Calculated properties

Formula & Space group & System & Method & Result \\
\hline
rhombohedral bismuth scandium indium oxide (Bi2ScInO6) & R3, no. 146 & - & r2SCAN, of the electrons alone, at long wavelengths & refr. index 2.317; Δn 0.075 \\
trigonal strontium cadmium bismuth hydride (SrCdBiH) & P-3m1, no. 164 & - & r²SCAN & atomic volume 25.5 Å³/atom \\
Cu3TaTe2Se2 & Cmm2 & - & r²SCAN & conduction-band density of states effective mass 1.434 m_0; electron effective mass in the lightest direction 0.717 m_0; electron effective mass in the heaviest direction 1.718 m_0; CB to CB+1 separation ΔE at the CBM k-point 0.68 eV; valence-band DOS effective mass 0.556 m_0; smallest principal effective mass of holes 0.41 m_0 \\
rhombohedral thallium titanium sulfide (TlTiS2) & R-3m, no. 166 & wavelength: 633, thickness: 10 & r²SCAN & minimum ħω_p over polarizations 1.21 eV; reflectivity at 633 nm 39 %; quasi-static Q_LSPR (−ε1/ε2) at 633 nm 0.00; CIELAB lightness 65; CIELAB red–green component 2; b* (yellowness/blueness) 16 \\